formula	space group	system	method	remark	result
trigonal YBa2S3	P-3m1, #164	-	PET-OMAD-S (machine-learned potential)	-	elastic stiffness constant C44 49.04 GPa; Poisson's ratio (Hill) 0.267; aggregate compressional wave velocity V_P 4.731 km/s; isotropic aggregate V_S 2.666 km/s; Debye temperature derived from elastic moduli 294.6 K
orthorhombic Rb2SbF5 (rubidium pentafluoroantimonate(III))	Cmcm, #63	(001)-oriented surface, 13.6-Å-thick slab	HISS+SOC	-	calculated band gap E_g 6.13 eV
LaRh2Si2N	I4/mmm	-	r²SCAN	-	a 4.030 Å; length of lattice vector c 11.72 Å
tetragonal Zn2La3	I4/mmm, #139	(101)-oriented surface, 11.0-Å-thick slab	HSE06	-	density of electronic states g(E) within roughly 0.2 eV on either side of the Fermi level 0.834 states/eV per atom
monoclinic TcBa3O6	C2/m, #12	(010)-oriented surface, 12.0-Å-thick slab	MACE-MPA-0 (machine-learned potential)	-	specific surface energy 0.54 J/m²
trigonal Mo2WTaP4	P3m1, #156	Sb atom occupying a P lattice site (next to 3 Mo and 3 Ta), site fraction 1/16	TM	-	density of electronic states g(E) within roughly 0.4 eV on either side of the Fermi level 0.417 states/eV per atom
tetragonal ZnPd8Mg2	P4/mmm, #123	Cd atom occupying a Pd lattice site (site 1 of 3), site fraction 1/32	r²SCAN	-	a 3.966 Å; length of lattice vector c 10.93 Å; average nearest-neighbor distance at the 12-coordinate dopant site 2.817 Å; volume change per atom 0.691 %
FePt2Mn	Cmmm	-	MACE-MPA-0 (machine-learned potential)	-	bulk modulus B 200 GPa
triclinic Be13AsTe12	P1, #1	two dopants in close proximity	r²SCAN+D3(BJ)	doubtful	pair interaction energy E_int (negative values indicate attraction) 0.065 eV
monoclinic Zn3Hg4Te7	Cm, #8	-	r²SCAN+D3(BJ)-ATM	-	calculated E_gap (HOMO-LUMO) 0.132 eV
BiAuSr2	-	(110)-oriented slab, roughly 8 Å in thickness, outermost Bi sites occupied by As	PBEsol	-	calculated E_g (direct) 0.354 eV
K3OBr	P4/mbm	(100) surface, 14.5 Å film	LDA	doubtful: it includes the strain energy of another functional's geometry	specific surface energy 0.32 J/m²